DFT results

## wurtzite indium phosphide [P6$_{3}$mc, hexagonal], -2.4% biaxial strain in the (11-20) plane, other dimensions held
GFN1-xTB (tight binding) results
ΔE vs. the undeformed cell: 16.33 meV per atom
mean in-plane stress (negative in compression): -4.278 GPa

## Cd3HgSTe3 [P3m1], -1.5% uniaxial strain along [11-20], other dimensions held
r2SCAN+D4+SOC results
ΔE vs. the undeformed cell: 1.466 meV per atom
uniaxial stress σ (positive in tension): -0.981 GPa

## CsHF [C2/m, monoclinic], +1.5% uniaxial strain along [100]
LDA results
remark: doubtful: it relaxed to a cell whose proportions differ from the given one's by over 8%
ΔE vs. the undeformed cell: 0.795 meV per atom
uniaxial stress σ (positive in tension): 0.792 GPa

## IrAsTe [Pmn2$_{1}$, orthorhombic], +1% biaxial strain in the (100) plane
SevenNet-0 (machine-learned potential) results
ΔE vs. the undeformed cell: 1.771 meV per atom
mean in-plane stress (negative in compression): 1.323 GPa

## rock salt strontium oxide [Fm$\bar{3}$m, cubic], +2.25% uniaxial strain along [001], other dimensions held
rigid-ion Morse (force field) results
ΔE vs. the undeformed cell: 4.161 meV per atom
uniaxial stress σ (positive in tension): 3.304 GPa

## PbSr$_{3}$Se$_{4}$ [P4/mmm, tetragonal], -1% biaxial strain in the (001) plane
GGA-PBEsol results
ΔE vs. the undeformed cell: 2.381 meV per atom
mean in-plane stress (negative in compression): -1.332 GPa

## rock salt cadmium selenide, -2% biaxial strain in the (001) plane
PET-MAD-S 1.6 (machine-learned potential) results
ΔE vs. the undeformed cell: 7.638 meV per atom
mean in-plane stress (negative in compression): -2.803 GPa

## InScYN$_{3}$ [P3m1, trigonal], -3% biaxial strain in the (0001) plane, other dimensions held
r²SCAN results
ΔE vs. the undeformed cell: 37.60 meV per atom
mean in-plane stress (negative in compression): -16.21 GPa